DFT results

At the r²SCAN level, Sr4In2N [Cmmm] shows a calculated Eg of 0.00 eV. According to r²SCAN, triclinic KCO5N [P1] has a formation enthalpy of -1.15 eV per atom. At the r2SCAN+rVV10 level, tetragonal IrThSi3 [I4mm] shows a mass per unit volume of 9.61 g cm⁻³, an energy above the lowest-energy combination of other phases of -23 meV per atom, a cohesive energy of the solid of 6.54 eV per atom and a total DOS at the Fermi energy of 0.36 per eV per atom. According to DD-r2SCANH with spin-orbit coupling, monoclinic ZnLi4TeO6 [C2] has a calculated Eg of 6.44 eV.